First-principles data

Crystal  Case  Method  Remark  Result
isolated Co⁰–Ba⁰ atom pair  lowest-energy electronic solution found, vs. two non-interacting atoms  scalar-relativistic MP2  not checked against measurements  interaction potential at an internuclear distance of 1 Å 144.7 eV; interaction potential at an internuclear distance of 1.1 Å 86.85 eV; interaction potential at an internuclear distance of 1.2 Å 52.06 eV; interaction potential at an internuclear distance of 1.3 Å 30.44 eV; interaction potential at an internuclear distance of 2.2 Å 0.389 eV
isolated Ti⁰–Tl⁰ atom pair  lowest-energy electronic solution found, vs. two non-interacting atoms  scalar-relativistic PBE0  not checked against measurements  interaction potential at an internuclear distance of 0.7 Å 754.7 eV; interaction potential at an internuclear distance of 0.8 Å 450.3 eV; interaction potential at an internuclear distance of 0.9 Å 280.2 eV
an isolated pair of neutral Se and Mo atoms  lowest electronic state found, relative to the separate atoms  scalar-relativistic LDA  not checked against measurements  interaction potential at an internuclear distance of 2.2 Å -4.504 eV
isolated Ti⁰–Br⁰ atom pair  lowest-energy electronic solution found, vs. two non-interacting atoms  scalar-relativistic r2SCAN  not checked against measurements  interaction potential at an internuclear distance of 0.6 Å 744.9 eV; interaction potential at an internuclear distance of 0.7 Å 458.1 eV; interaction potential at an internuclear distance of 0.8 Å 292.4 eV
an isolated pair of neutral Ag and Ba atoms  lowest electronic state found, relative to the separate atoms  scalar-relativistic MP2  not checked against measurements  interaction potential at an internuclear distance of 1.8 Å 9.322 eV; interaction potential at an internuclear distance of 2 Å 3.722 eV; interaction potential at an internuclear distance of 2.2 Å 1.057 eV; interaction potential at an internuclear distance of 2.4 Å -0.288 eV; interaction potential at an internuclear distance of 2.6 Å -0.977 eV
isolated Ti⁰–Ga⁰ atom pair  lowest-energy electronic solution found, vs. two non-interacting atoms  scalar-relativistic LDA  not checked against measurements  interaction potential at an internuclear distance of 2 Å -1.119 eV; interaction potential at an internuclear distance of 2.2 Å -2.120 eV
isolated Y⁰–Au⁰ atom pair  lowest-energy electronic solution found, vs. two non-interacting atoms  scalar-relativistic CCSD(T)  not checked against measurements  interaction potential at an internuclear distance of 0.35 Å 10417.4 eV; interaction potential at an internuclear distance of 0.4 Å 7177.8 eV; interaction potential at an internuclear distance of 1 Å 251.8 eV; interaction potential at an internuclear distance of 1.1 Å 157.9 eV; interaction potential at an internuclear distance of 1.2 Å 100.4 eV; interaction potential at an internuclear distance of 1.3 Å 64.36 eV
an isolated pair of neutral Si and Zn atoms  lowest electronic state found, relative to the separate atoms  scalar-relativistic MP2  not checked against measurements  interaction potential at an internuclear distance of 0.5 Å 820.4 eV; interaction potential at an internuclear distance of 0.6 Å 481.0 eV; interaction potential at an internuclear distance of 0.7 Å 278.9 eV; interaction potential at an internuclear distance of 0.8 Å 161.6 eV; interaction potential at an internuclear distance of 0.9 Å 97.42 eV; interaction potential at an internuclear distance of 1 Å 61.41 eV